DFT results

BaCa4 (space group I4/m) by PET-OMat-S (machine-learned potential) → highest phonon frequency at q = 0 for the cell used in the calculation 144.5 cm^-1
orthorhombic CsRbSnBrCl5 (space group #44) by SevenNet-0 (machine-learned potential) → highest phonon frequency at q = 0 for the cell used in the calculation 270.3 cm^-1, ΔE_mix vs. F-43m CsRbSnBr6 and F-43m CsRbSnCl6 1.608 meV atom⁻¹
cubic ScIn3N4 (space group #221) by PET-OMat-S (machine-learned potential) → highest phonon frequency at q = 0 for the cell used in the calculation 473.9 cm^-1, ΔE_mix vs. Fm-3m ScN and Fm-3m InN 49.96 meV atom⁻¹
B3 MgO by PBEsol+U → highest phonon frequency at q = 0 for the cell used in the calculation 520.5 cm^-1